Fe2Ta (3 3 1) in Fd-3m / DFT (r2SCAN) / workfunction: 4.03 eV